Simulation summary

Calculations on an orthorhombic Ni$_2$CrS$_4$(001) slab (No. 74) with r2SCAN meta-GGA yield a r2SCAN-calculated fluorine adsorption energy ΔE_F of 0.404 eV.
Calculations on an orthorhombic K$_2$P$_3$(011) slab (No. 70) with r2SCAN meta-GGA yield a surface formation energy of 0.20 J m-2.
With r2SCAN meta-GGA, we obtain for hexagonal CaPt$_3$Ga$_2$ (No. 191) a K$_0$ of 149 GPa.
With r2SCAN meta-GGA, we obtain for the (221) surface of Nb3In (Pm-3n) a work function Φ of 3.94 eV.